Simulation summary

hexagonal SrPdAs [P6_3/mmc, hexagonal] by DFT (r2SCAN) → theoretical density 6.28 g/cm^3, decomposition energy ΔE_d (compound minus competing phases) -47 meV atom⁻¹, cohesive energy 4.00 eV/atom, total density of states (TDOS) at E_F 0.61 per eV per atom
rhombohedral Li6Cu8Zn15 [R-3m, rhombohedral] by DFT (r2SCAN) → theoretical density 6.89 g/cm^3, decomposition energy ΔE_d (compound minus competing phases) 7 meV atom⁻¹, cohesive energy 2.32 eV/atom, total density of states (TDOS) at E_F 0.24 per eV per atom
orthorhombic Li3CoF6 [Pna2_1, orthorhombic] by r2SCAN+U → formation energy from the elements -2.78 eV/atom
half-Heusler TaFeSb by PBEsol, Reuss's bound at 300 K → B_R (300 K, PBEsol) 187 GPa
rhombohedral TlAcTe2 [R-3m, rhombohedral], gap: HSE06, wavelength: 589, thickness: 500 by PBE with spin-orbit coupling, by independent particles and with the shift to HSE06's gap, where absorption reaches 1 per μm (remark: by direct transitions alone, 0.69 eV above the indirect gap) → photon energy at which the absorption coefficient reaches 1 μm⁻¹ with spin-orbit coupling 2.29 eV
LaIr3B2 [P6/mmm] by DFT (PBEsol) → logarithmic average phonon frequency ω_log 11.0 meV, London penetration depth λ_L in the clean limit 60 nm, ξ_0 (clean limit) 141 nm, superconducting gap variation over the Fermi surface 105 %, product λ⟨ω²⟩ of EPC constant and mean square phonon frequency 345 meV²
cubic Mg3GaN [Pm-3m, cubic] by DFT (r2SCAN) → formation energy from the elements -0.45 eV/atom
monoclinic RbSbO2 [P2_1/m, monoclinic] by HSE06+D3 → calculated electronic band gap 3.54 eV